Calculated properties

## GaF$_{3}$(01-12) at its fivefold site, reaction Ga* + 3 F* + CH3CN(g) → Ga vacancy + GaF3(CH3CN)(g) at a top Ga atom (originally bonded to 5 F), 2.01 nm² cell
ωB97M-V//r2SCAN+rVV10 results
remark: not checked against measurements
overall reaction energy per atom removed: 3.35 eV